Simulation summary

| compound | space group | system | theory | calculated band gap [eV] |
|---|---|---|---|---|
| YSc3Ni4 | R-3m | (10-10) surface, 3.8 Å film | DFT-r2SCAN | 0.00 |
| intermetallic Sr7CaRu4Ga4 | R3m | - | DFT-HSE06 | 0.00 |